First-principles data

ZrCrB [P4/nmm]
functional: HSE06
remark: doubtful: it includes the strain energy of another functional's geometry
formation energy: -0.2 eV per atom

Y6P2Sb3As [Cm]
functional: PBEsol
formation energy: -1.4 eV per atom

Fr2Se3 [Cmc21]
functional: HSE06
formation energy: -0.9 eV per atom

La3Cu [Imm2]
functional: PBEsol
formation energy: 0.0 eV per atom

ordered Cu2HfSe2.5S0.5 [Pm]
functional: PET-MAD-S 1.6 (machine-learned potential)
formation energy: -0.9 eV per atom

Nb4Mn4Ru4AlGa3 [P-43m]
functional: PBEsol
formation energy: -0.3 eV per atom

TaMoSi [Ima2]
functional: HSE06
remark: doubtful: it includes the strain energy of another functional's geometry
formation energy: -0.5 eV per atom

CrB-type yttrium monosilicide [Cmcm]
functional: r2SCAN
formation energy: -0.9 eV per atom
lab value: formation enthalpy = -135 kJ/mol (298 K)

ordered La2Y2Sn1.5Ge0.5O [Amm2]
functional: SevenNet-0 (machine-learned potential)
formation energy: -1.5 eV per atom

ordered CaHf0.5Zr1.5Ir2 [C222]
functional: BEEF-vdW
formation energy: -0.7 eV per atom

ordered Cd0.25Zn0.75O [R-3m]
functional: MS0
remark: doubtful: it includes the strain energy of another functional's geometry
formation energy: -1.2 eV per atom

Ca3PtGa3Sn2 [P-62m]
functional: PBEsol
formation energy: -0.7 eV per atom